LDA predicts that Sr_Ca in CaAgAsO4 (space group I-4, tetragonal) (1 of 4 replaced) (remark: doubtful: it includes the strain energy of another functional's geometry) has a substitution energy of 0.2 eV.
r2SCAN gives Ir substituting for Hf in cubic Hf3N4 (space group I-43d) (1 in 12) (remark: doubtful) a substitution energy of 7.4 eV.
PET-OMat-S (machine-learned potential) gives Mg_Al in Ti5Al2C3 (space group R-3m, rhombohedral) (1 of 8 replaced) a substitution energy of 1.1 eV.
PET-MAD-S 1.6 (machine-learned potential) gives Nb_Ta in TaFeRhZn (space group F-43m, cubic) (1 of 8 replaced) a substitution energy of 0.2 eV.
HSE06 gives I_Te (next to 1 Cd and 3 Mg) in Mg3Cd3S4Te2 (space group P3m1, trigonal) (1 of 8 replaced) (remark: doubtful: it includes the strain energy of another functional's geometry) a substitution energy of 0.8 eV.
r2SCAN+SOC predicts that In substituting for Si in TiNb2Si2 (space group P4/mbm) (1 in 12) has a substitution energy of 2.6 eV.
PBEsol gives N_O in tetragonal palladium monoxide (1 of 16 replaced) a substitution energy of 1.7 eV.
LDA predicts that Au_Cu in Ca2Pt3CuGa4 (space group P-4m2, tetragonal) (1 of 4 replaced) (remark: doubtful: it includes the strain energy of another functional's geometry) has a substitution energy of -0.6 eV.
r2SCAN predicts that As_Te (6-fold site) in AgTeO3 (space group P21/m, monoclinic) (1 of 8 replaced) has a substitution energy of 0.0 eV.
LDA gives Co_Ni (6-fold site) in Ni2AgAl3 (space group P3m1, trigonal) (1 of 8 replaced) (remark: doubtful: it includes the strain energy of another functional's geometry) a substitution energy of 0.3 eV.
r2SCAN predicts that Co_In in pyrochlore indium disilicate (1 of 8 replaced) has a substitution energy of 2.2 eV.
r2SCAN+rVV10 gives Pb_Al (site 2 of 3) in ordered Ga0.625Al0.375As (space group R3m, rhombohedral) (1 of 9 replaced) a substitution energy of 2.3 eV.
AM05 gives Rh_Co in TaCoCuAl (space group F-43m, cubic) (1 of 8 replaced) (remark: doubtful: it includes the strain energy of another functional's geometry) a substitution energy of -0.6 eV.
SCAN+rVV10 gives Ir substituting for Rh in ScRh2Ni (space group P4/mmm) (1 in 16) (remark: doubtful: it includes the strain energy of another functional's geometry) a substitution energy of -0.1 eV.
PET-MAD-S 1.6 (machine-learned potential) predicts that Zn_Ga in Ca2GaAl2 (space group C2/m, monoclinic) (1 of 6 replaced) has a substitution energy of 0.5 eV.
PBEsol predicts that Ga_Ir in rutile iridium dioxide (1 of 8 replaced) has a substitution energy of -2.6 eV.
PET-MAD-S 1.6 (machine-learned potential) gives Na substituting for Hf (6-fold site) in Hf3Si2 (space group P4/mbm) (1 in 18) a substitution energy of 3.0 eV.
PBEsol predicts that Si_Ga (next to 1 Fe and 10 Ga) in MnFeGa12 (space group Amm2, orthorhombic) (1 of 24 replaced) (remark: doubtful: the cells may differ in a second way, such as a distortion that only some of them made, so their differences needn't come from the stated change) has a substitution energy of 0.4 eV.
HSE06 predicts that Sc substituting for Zr (site 1 of 2) in MgZr6Sn (space group P-6m2) (1 in 18) has a substitution energy of 0.1 eV.
HSE06 predicts that Mo_Ni in fluorite-type nickel disilicide (1 of 16 replaced) has a substitution energy of 1.0 eV.
r2SCAN gives Na_Rb in RbH3O2 (space group Cmc21, orthorhombic) (1 of 6 replaced) a substitution energy of 0.5 eV.
r2SCAN+D3(BJ) predicts that Ge_C (4-fold site) in Zr2Al2Si2C5 (space group R-3m, rhombohedral) (1 of 15 replaced) has a substitution energy of 4.8 eV.
PBEsol predicts that Ti_Y in yttrium hexaboride (YB6) (space group Pm-3m, cubic) (1 of 8 replaced) has a substitution energy of 2.8 eV.
r2SCAN gives Al_Ti in NiAs-type titanium monoselenide (1 of 18 replaced) (remark: doubtful: the cells may differ in a second way, such as a distortion that only some of them made, so their differences needn't come from the stated change) a substitution energy of 2.4 eV.